First-principles data

According to HSE06 hybrid DFT, rhombohedral K1 N3 in R-3m has a computed smallest direct gap of 6.07 eV. According to HSE06 hybrid DFT, tetragonal K1 O6 Rb1 Ta2 in P4/mmm has a computed smallest direct gap of 3.97 eV. According to HSE06 hybrid DFT, rhombohedral BiAlO$_3$ has a computed smallest direct gap of 4.14 eV. At the HSE06 hybrid DFT level, GeSb2Se4 in R-3m shows a computed smallest direct gap of 0.41 eV. At the r2SCAN meta-GGA level, rhombohedral F3 Sn1 in R-3 shows a computed smallest direct gap of 3.89 eV. According to HSE06 hybrid DFT, orthorhombic O3 Sn2 in Pmn2$_1$ has a computed smallest direct gap of 2.79 eV. At the HSE06 hybrid DFT level, trigonal Hg2 O12 Sr2 U3 in P-3m1 shows a computed smallest direct gap of 3.00 eV. At the HSE06 hybrid DFT level, SrThN2 in P63/mmc shows a computed smallest direct gap of 1.97 eV. At the HSE06 hybrid DFT level, monoclinic H1 O3 V1 in C2 shows a computed smallest direct gap of 3.24 eV. According to r²SCAN+U, calcite-type CoCO$_3$ has a computed smallest direct gap of 3.47 eV. At the HSE06 hybrid DFT level, monoclinic Na3 O4 Ta1 in C2/m shows a computed smallest direct gap of 5.50 eV and a crystal density of 4.49 g cm⁻³. At the HSE06 hybrid DFT level, trigonal Al1 Ge1 H1 Sr1 in P3m1 shows a computed smallest direct gap of 1.78 eV. At the r²SCAN+rVV10 level, Li2SnF6 in P-31m shows a computed smallest direct gap of 6.38 eV. At the HSE06+D3 level, monoclinic Cl4 Li1 Zr1 in P2/m shows a computed smallest direct gap of 1.50 eV, a crystal density of 3.06 g cm⁻³ and an energy relative to the most stable decomposition products of 24 meV per atom. At the HSE06 hybrid DFT level, triclinic Cl2 F4 N2 O4 in P1 shows a computed smallest direct gap of 4.46 eV. According to HSE06 hybrid DFT, monoclinic S4 Se2 Sn3 in C2/m has a computed smallest direct gap of 1.77 eV.